Computed values

According to r²SCAN-D4//rev-vdW-DF2, gaseous ZnC9H21NO in the saturated vapor over solid Zn2(C7H16NO)2(Et)2 (C7H16NO has SMILES CN(C)CCC(C)(C)[O-]) (molecular crystal, space group P21/c, Z = 2 in the primitive cell) (remark: the same calculation in rev-vdW-DF2 missed its lab check on differences between like compounds; melting and decomposition are ignored; this method overstates metal-organics' vapor pressures, on average over tenfold) has a mole fraction at T(P_vap = 1 Torr) of 1.1e-06.
According to r²SCAN-D4//rev-vdW-DF2, gaseous GaC6H13O3 in the saturated vapor over solid Ga2(C4H7O3)2(Me)4 (C4H7O3 has SMILES COC(=O)C(C)[O-]) (molecular crystal, space group P21/c, Z = 2 in the primitive cell) (remark: the same calculation in rev-vdW-DF2 missed its lab check on differences between like compounds; melting and decomposition are ignored; this method overstates metal-organics' vapor pressures, on average over tenfold) has a mole fraction at T(P_vap = 1 Torr) of 0.032.
At the r²SCAN+rVV10//rev-vdW-DF2 level, gaseous AlC4H13N2 in the saturated vapor over solid Al2(C2H7N2)2(Me)4 (C2H7N2 has SMILES CN(C)[NH-]) (molecular crystal, space group P-1, 1 formula unit per primitive cell, hypothetical packing copied from the Ga analogue) (remark: the same calculation in rev-vdW-DF2 missed its lab check on differences between like compounds; melting and decomposition are ignored; a very soft mode may overstate the entropy and pressure) shows a mole fraction at T(P_vap = 1 Torr) of 2.8e-09.
According to r²SCAN-D4//rev-vdW-DF2, gaseous Cu2(C9H19N2O)2 in the saturated vapor over solid Cu2(C9H19N2O)2 (C9H19N2O has SMILES CCOC(=NC(C)C)[N-]C(C)C) (molecular crystal, space group P21/c, Z = 2 in the primitive cell) (remark: the same calculation in rev-vdW-DF2 missed its lab check on differences between like compounds; melting and decomposition are ignored; this method overstates metal-organics' vapor pressures, on average over tenfold; a very soft mode may overstate the entropy and pressure) has a mole fraction at T(P_vap = 1 Torr) of 1.
At the PBE0-D4//rev-vdW-DF2 level, gaseous Zn2(C8H18NO)2(Et)2 in the saturated vapor over solid Zn2(C8H18NO)2(Et)2 (C8H18NO has SMILES CC(CC(C)(C)[O-])N(C)C) (molecular solid crystallizing in P-1, primitive cell containing 1 formula unit) (remark: the same calculation in rev-vdW-DF2 missed its lab check on differences between like compounds; melting and decomposition are ignored; this method overstates metal-organics' vapor pressures, on average over tenfold) shows a mole fraction at T(P_vap = 1 Torr) of 1.
According to PBE0-D4//rev-vdW-DF2, gaseous Rh2(C11H19N2)4 in the saturated vapor over solid Rh2(C11H19N2)4 (C11H19N2 has SMILES CC(C)(C)c1cc(C(C)(C)C)[n-]n1) (molecular crystal, space group C2/c, Z = 2 in the primitive cell) (remark: the same calculation in rev-vdW-DF2 missed its lab check on differences between like compounds; melting and decomposition are ignored; this method overstates metal-organics' vapor pressures, on average over tenfold) has a mole fraction at T(P_vap = 1 Torr) of 1.
At the r²SCAN-D4//rev-vdW-DF2 level, gaseous In2(C6H12NO)2(Me)4 in the saturated vapor over solid In2(C6H12NO)2(Me)4 (C6H12NO has SMILES CC([O-])=NC(C)(C)C) (molecular crystal, space group P-1, hypothetical packing copied from the Al analogue) (remark: the same calculation in rev-vdW-DF2 missed its lab check on differences between like compounds; melting and decomposition are ignored; this method overstates metal-organics' vapor pressures, on average over tenfold) shows a mole fraction at T(P_vap = 1 Torr) of 0.83.
According to r²SCAN-D4//rev-vdW-DF2, gaseous PbBr2 in the saturated vapor over solid PbBr2 (chain structure, space group Pnma, 4 formula units per primitive cell) (remark: the same calculation in rev-vdW-DF2 missed its lab check on differences between like compounds; melting and decomposition are ignored; the crystal's vibrations may need more k-points) has a mole fraction at T(P_vap = 1 Torr) of 0.94.
According to r²SCAN-D4//rev-vdW-DF2, gaseous ZnC5H13NO in the saturated vapor over solid Zn4(dmae)4(Me)4 (molecular crystal, space group P42/n, Z = 2 in the primitive cell) (remark: the same calculation in rev-vdW-DF2 missed its lab check on differences between like compounds; melting and decomposition are ignored; this method overstates metal-organics' vapor pressures, on average over tenfold) has a mole fraction at T(P_vap = 1 Torr) of 0.057.
At the rev-vdW-DF2 level, gaseous Zn4(OCH2tBu)4(Et)4 in the saturated vapor over solid Zn4(OCH2tBu)4(Et)4 (molecular crystal, space group P42/n, Z = 2 in the primitive cell) (remark: this method missed its lab check on differences between like compounds; melting and decomposition are ignored; this method overstates metal-organics' vapor pressures, on average over tenfold; a very soft mode may overstate the entropy and pressure; this functional's sublimation energies depend on the pseudopotentials) shows a mole fraction at T(P_vap = 1 Torr) of 0.0069.
According to r²SCAN+rVV10//rev-vdW-DF2, gaseous Al2(NEt2)2H4 in the saturated vapor over solid Al2(NEt2)2H4 (molecular crystal, space group P21/c, 2 formula units per primitive cell) (remark: the same calculation in rev-vdW-DF2 missed its lab check on differences between like compounds; melting and decomposition are ignored; a very soft mode may overstate the entropy and pressure) has a mole fraction at T(P_vap = 1 Torr) of 1.
At the PBE0-D4//rev-vdW-DF2 level, gaseous Ga2(C6H12NO)2(Me)4 in the saturated vapor over solid Ga2(C6H12NO)2(Me)4 (C6H12NO has SMILES CC([O-])=NC(C)(C)C) (molecular crystal, space group P-1, hypothetical packing copied from the Al analogue) (remark: the same calculation in rev-vdW-DF2 missed its lab check on differences between like compounds; melting and decomposition are ignored; this method overstates metal-organics' vapor pressures, on average over tenfold; a free molecule has an imaginary mode) shows a mole fraction at T(P_vap = 1 Torr) of 0.0013.
At the PBE0-D4//rev-vdW-DF2 level, gaseous GaC7H17O2 in the saturated vapor over solid Ga2(mmp)2(Me)4 (molecular crystal, space group P21/c, 2 formula units per primitive cell, hypothetical packing copied from the In analogue) (remark: the same calculation in rev-vdW-DF2 missed its lab check on differences between like compounds; melting and decomposition are ignored; this method overstates metal-organics' vapor pressures, on average over tenfold) shows a mole fraction at T(P_vap = 1 Torr) of 8.4e-05.
At the PBE0-D4//rev-vdW-DF2 level, gaseous MoCl5 in the saturated vapor over solid Mo2Cl10 (molecular solid crystallizing in P-1, primitive cell containing 1 formula unit) (remark: the same calculation in rev-vdW-DF2 missed its lab check on differences between like compounds; melting and decomposition are ignored; the crystal has an imaginary mode; the crystal's vibrations may need more k-points; the crystal's electronic state is unsure) shows a mole fraction at T(P_vap = 1 Torr) of 1.
At the rev-vdW-DF2 level, gaseous Cu2C4H6O4 in the saturated vapor over solid Cu(OAc) (one-dimensional polymer, space group P21/m, primitive-cell Z = 4) (remark: this method missed its lab check on differences between like compounds; melting and decomposition are ignored; this method overstates metal-organics' vapor pressures, on average over tenfold; a free molecule has an imaginary mode; this functional's sublimation energies depend on the pseudopotentials) shows a mole fraction at T(P_vap = 1 Torr) of 1.
According to PBE0-D4//rev-vdW-DF2, gaseous CoC4O4 in the saturated vapor over solid Co2(CO)8 (molecular crystal, space group P21/m, Z = 4 in the primitive cell) (remark: the same calculation in rev-vdW-DF2 missed its lab check on differences between like compounds; melting and decomposition are ignored; this method overstates metal-organics' vapor pressures, on average over tenfold) has a mole fraction at T(P_vap = 1 Torr) of 0.00027.
At the r²SCAN+rVV10//rev-vdW-DF2 level, gaseous In2(C7H10F6NO2)2(Me)4 in the saturated vapor over solid In2(C7H10F6NO2)2(Me)4 (C7H10F6NO2 has SMILES COCCNCC([O-])(C(F)(F)F)C(F)(F)F) (molecular crystal, space group P21/c, Z = 2 in the primitive cell) (remark: the same calculation in rev-vdW-DF2 missed its lab check on differences between like compounds; melting and decomposition are ignored) shows a mole fraction at T(P_vap = 1 Torr) of 0.0057.
At the PBE0-D4//rev-vdW-DF2 level, gaseous TiC10H27N3Si in the saturated vapor over solid Ti2(C6H15NSi)2(NMe2)4 (C6H15NSi has SMILES CC(C)(C)[Si](C)(C)[N-2]) (molecular crystal, space group P21/c, Z = 2 in the primitive cell) (remark: the same calculation in rev-vdW-DF2 missed its lab check on differences between like compounds; melting and decomposition are ignored; this method overstates metal-organics' vapor pressures, on average over tenfold) shows a mole fraction at T(P_vap = 1 Torr) of 1.6e-24.
According to r²SCAN+rVV10//rev-vdW-DF2, gaseous In2I6 in the saturated vapor over solid In2I6 (molecular crystal, space group P21/c, 2 formula units per primitive cell, hypothetical packing copied from the Ga analogue) (remark: the same calculation in rev-vdW-DF2 missed its lab check on differences between like compounds; melting and decomposition are ignored; the real compound may be bridged, and far less volatile) has a mole fraction at T(P_vap = 1 Torr) of 0.92.
According to PBE0-D4//rev-vdW-DF2, gaseous Ru3(CO)12 in the saturated vapor over solid Ru3(CO)12 (molecular crystal, space group P21/c, Z = 4 in the primitive cell) (remark: the same calculation in rev-vdW-DF2 missed its lab check on differences between like compounds; melting and decomposition are ignored; this method overstates metal-organics' vapor pressures, on average over tenfold) has a mole fraction at T(P_vap = 1 Torr) of 1.
According to rev-vdW-DF2, gaseous CuC5F3H9O5P in the saturated vapor over solid Cu4(C3H9O3P)4(O2CCF3)4 (C3H9O3P has SMILES COP(OC)OC) (molecular crystal, space group P-1, 2 formula units per primitive cell, an ordered model of a disordered crystal) (remark: this method missed its lab check on differences between like compounds; melting and decomposition are ignored; this method overstates metal-organics' vapor pressures, on average over tenfold; a very soft mode may overstate the entropy and pressure; this functional's sublimation energies depend on the pseudopotentials) has a mole fraction at T(P_vap = 1 Torr) of 1.
According to PBE0-D4//rev-vdW-DF2, gaseous GaC6H16N in the saturated vapor over solid Ga2(NiPr2)2H4 (C2/c molecular solid, 2 f.u. in each primitive cell, hypothetical packing borrowed from the analogous aluminum compound) (remark: the same calculation in rev-vdW-DF2 missed its lab check on differences between like compounds; melting and decomposition are ignored; this method overstates metal-organics' vapor pressures, on average over tenfold; a very soft mode may overstate the entropy and pressure) has a mole fraction at T(P_vap = 1 Torr) of 0.0044.
According to r²SCAN+rVV10//rev-vdW-DF2, gaseous Zr2(acac)2(OiPr)6 in the saturated vapor over solid Zr2(acac)2(OiPr)6 (molecular crystal, space group P-1, 1 formula unit per primitive cell) (remark: the same calculation in rev-vdW-DF2 missed its lab check on differences between like compounds; melting and decomposition are ignored; the volume may be wrong, to judge by measurements) has a mole fraction at T(P_vap = 1 Torr) of 1.